Computed values

At the TM level, Rb4SeTe [R-3m] (remark: doubtful: it includes the strain energy of another functional's geometry) shows a formation energy of -1.0 eV per atom. According to r2SCAN+D3(BJ), Bi₈Te₃SeS₂ [Pm] has a formation energy of -0.3 eV per atom. According to PBEsol, Nb₅Ge [Cmmm] has a formation energy of -0.2 eV per atom. According to r2SCAN, NiRhF6 [P312] has a formation energy of -1.9 eV per atom.